Al(SeO4)F in #15 by r²SCAN shifted to the HSE06 gap → onset of direct absorption at 1 per μm 6.69 eV, calculated onset above band gap 0.90 eV, onset of direct absorption at 10 per μm 6.97 eV, direct absorption at 589 nm 0.00 per μm, efficiency of an ideal solar cell 0.5 μm thick by direct absorption 0.0 %
MgNi2TeO6 in #14 by r²SCAN+U shifted to the HSE06 gap → onset of direct absorption at 1 per μm 4.54 eV, calculated onset above band gap 0.50 eV, onset of direct absorption at 10 per μm 5.02 eV, direct absorption at 589 nm 0.00 per μm, efficiency of an ideal solar cell 0.5 μm thick by direct absorption 0.0 %
CdGaAlS4 in I-4 by r²SCAN shifted to the HSE06 gap → onset of direct absorption at 1 per μm 3.79 eV, calculated onset above band gap 0.08 eV, onset of direct absorption at 10 per μm 4.68 eV, direct absorption at 589 nm 0.00 per μm, efficiency of an ideal solar cell 0.5 μm thick by direct absorption 0.4 %
CuAs2O6 in #15 by r²SCAN shifted to the HSE06 gap → onset of direct absorption at 1 per μm 3.88 eV, calculated onset above band gap 0.28 eV, onset of direct absorption at 10 per μm 3.97 eV, direct absorption at 589 nm 0.00 per μm, efficiency of an ideal solar cell 0.5 μm thick by direct absorption 0.1 %
PdSeO4 in C2/c by r²SCAN shifted to the HSE06 gap → onset of direct absorption at 1 per μm 3.49 eV, calculated onset above band gap 0.18 eV, onset of direct absorption at 10 per μm 3.58 eV, direct absorption at 589 nm 0.00 per μm, efficiency of an ideal solar cell 0.5 μm thick by direct absorption 1.3 %
LiAg2(BF4)F2 in #1 by r²SCAN shifted to the HSE06 gap → onset of direct absorption at 1 per μm 4.05 eV, calculated onset above band gap 0.46 eV, onset of direct absorption at 10 per μm 6.16 eV, direct absorption at 589 nm 0.00 per μm, efficiency of an ideal solar cell 0.5 μm thick by direct absorption 0.3 %
RbK2Pb2F7 in #12 by r²SCAN shifted to the HSE06 gap → onset of direct absorption at 1 per μm 5.72 eV, calculated onset above band gap 0.72 eV, onset of direct absorption at 10 per μm 5.77 eV, direct absorption at 589 nm 0.00 per μm, efficiency of an ideal solar cell 0.5 μm thick by direct absorption 0.0 %
PbMn5Br12 in #12 by r²SCAN+U+rVV10 shifted to the HSE06 gap → onset of direct absorption at 1 per μm 4.52 eV, calculated onset above band gap 0.47 eV, onset of direct absorption at 10 per μm 5.00 eV, direct absorption at 589 nm 0.00 per μm, efficiency of an ideal solar cell 0.5 μm thick by direct absorption 0.0 %
SrHfO3 in Imma by r²SCAN shifted to the HSE06 gap → onset of direct absorption at 1 per μm 5.95 eV, calculated onset above band gap 0.31 eV, onset of direct absorption at 10 per μm 6.33 eV, direct absorption at 589 nm 0.00 per μm, efficiency of an ideal solar cell 0.5 μm thick by direct absorption 0.0 %
Ca2SnBr6 in #162 by r²SCAN+rVV10 shifted to the HSE06 gap → onset of direct absorption at 1 per μm 3.92 eV, calculated onset above band gap 0.04 eV, onset of direct absorption at 10 per μm 4.34 eV, direct absorption at 589 nm 0.00 per μm, efficiency of an ideal solar cell 0.5 μm thick by direct absorption 0.1 %
Cs2Ag2ZrSe4 in C222 by r²SCAN+rVV10 shifted to the HSE06 gap → onset of direct absorption at 1 per μm 3.22 eV, calculated onset above band gap 0.48 eV, onset of direct absorption at 10 per μm 3.42 eV, direct absorption at 589 nm 0.00 per μm, efficiency of an ideal solar cell 0.5 μm thick by direct absorption 2.4 %
BaY3F11 in #51 by r²SCAN shifted to the HSE06 gap → onset of direct absorption at 1 per μm 8.10 eV, calculated onset above band gap 0.36 eV, onset of direct absorption at 10 per μm 9.53 eV, direct absorption at 589 nm 0.00 per μm, efficiency of an ideal solar cell 0.5 μm thick by direct absorption 0.0 %
Rb3Ho2YS6 in #12 by r²SCAN+rVV10 shifted to the HSE06 gap (remark: 4f levels left out) → onset of direct absorption at 1 per μm 3.92 eV, calculated onset above band gap 0.70 eV, onset of direct absorption at 10 per μm 3.99 eV, direct absorption at 589 nm 0.00 per μm, efficiency of an ideal solar cell 0.5 μm thick by direct absorption 0.1 %
C10H22N2O4Zn in #15 by r²SCAN+rVV10 shifted to the HSE06 gap → onset of direct absorption at 1 per μm 6.77 eV, calculated onset above band gap 0.05 eV, onset of direct absorption at 10 per μm 7.37 eV, direct absorption at 589 nm 0.00 per μm, efficiency of an ideal solar cell 0.5 μm thick by direct absorption 0.0 %
CuCo2F6 in #136 by r²SCAN+U shifted to the HSE06 gap → onset of direct absorption at 1 per μm 3.61 eV, calculated onset above band gap 0.50 eV, onset of direct absorption at 10 per μm 3.87 eV, direct absorption at 589 nm 0.00 per μm, efficiency of an ideal solar cell 0.5 μm thick by direct absorption 1.1 %
BeGeBr4 in #63 by r²SCAN+rVV10 shifted to the HSE06 gap → onset of direct absorption at 1 per μm 4.03 eV, calculated onset above band gap 0.03 eV, onset of direct absorption at 10 per μm 4.08 eV, direct absorption at 589 nm 0.00 per μm, efficiency of an ideal solar cell 0.5 μm thick by direct absorption 0.0 %